Computed values

Formula  Case  Theory  Remark  Result
m-Hf₀.₅Zr₀.₅O₂ (111) slab in vacuum (P21/c, 8 cation layers)  Hf and Zr in alternate planes, with 4 × (O replaced by 2 F) on each face per 49 Å² cell  r2SCAN+rVV10  the same calculation in HSE06 missed its lab check; the k-mesh can miss a band edge  bulk-referenced IP of the surface with the higher vacuum energy 9.88 eV; depth of the bulk valence band maximum below the lower of the two surface vacuum levels 9.86 eV
slab model of the orthorhombic Pbcn ZrO₂ (101) surface (free-standing, 5 cation layers)  indexed on a 5.0 × 5.6 × 5.2 Å cell, bare  HSE06 on r2SCAN+rVV10 geometries  not checked against measurements; the Pbcn crystal isn't quite a minimum; the film left that phase as it relaxed, and what it became depends on the search; the k-mesh can miss a band edge  ionization potential (IP) at the face with the higher vacuum level 7.71 eV; ionization energy of the surface with the lower vacuum level 6.66 eV; electron affinity Eea of the termination with the higher vacuum energy 2.84 eV; electron affinity χ at the face with the lower vacuum level 1.78 eV; computed energy band gap (counting any surface states) 4.88 eV